compound	symmetry	system	method	result
MnFe6Co5	Cmmm	isolated P solute atom	DFT (r2SCAN)	heat of solution of P -0.47 eV; heat of solution of P at saturation 0.97 eV; change of volume by one atom of P -2.4 Å³
iron digermanide	I4/mcm	isolated P solute atom	DFT (r2SCAN)	heat of solution of P 0.06 eV; heat of solution of P at saturation 0.85 eV; change of volume by one atom of P -2.3 Å³; excess of the heat at saturation over that from the element 0.80 eV
HfZr3C4	Pm-3m	isolated P solute atom	DFT (r2SCAN)	heat of solution of P -1.23 eV; heat of solution of P at saturation 1.17 eV; change of volume by one atom of P 10.7 Å³
MnCo4Ge6	I-42m	isolated P solute atom	DFT (r2SCAN)	heat of solution of P -0.32 eV; heat of solution of P at saturation 0.76 eV; change of volume by one atom of P -3.5 Å³
Ni7PtSi8	P-1	isolated P solute atom	DFT (r2SCAN)	heat of solution of P -0.12 eV; heat of solution of P at saturation 0.52 eV; change of volume by one atom of P 0.0 Å³
W2C	Pbcn	dilute P solute	DFT (r2SCAN)	heat of solution of P 2.12 eV; heat of solution of P at saturation 2.97 eV; change of volume by one atom of P 10.5 Å³
Zr5BN4	I4/m	dilute P solute	DFT (r2SCAN)	heat of solution of P -0.83 eV; heat of solution of P at saturation 2.34 eV; change of volume by one atom of P 12.5 Å³
ZrTiN2	R-3m	isolated P solute atom	DFT-PBEsol	heat of solution of P 0.89 eV; heat of solution of P at saturation 2.66 eV; change of volume by one atom of P 11.6 Å³